First-principles data

1. trigonal ScAl2Si2 (10-11) surface (space group No. 164), 9.3 Å film: DFT (LDA) work function 3.92 eV
2. Cs4HF3 (space group Pm-3m), neutral Cs vacancy (next to 6 F), 32-atom cell: DFT-PBEsol (remark: doubtful: the moment doesn't fit the electron count, so bands are partly filled on this k-mesh) net spin moment of the cell 0.556 μB, largest spin moment on one atom 0.121 μB
3. tetragonal Sc4SiSe3 (100) surface (space group No. 139), 8.1 Å film: DFT-PBEsol surface energy 0.66 J/m²
4. monoclinic La3Ru2Zn9 (space group No. 12), calcium incorporated on the lanthanum sublattice (17-fold site), 1 in 6: DFT (r2SCAN) substitution energy 0.56 eV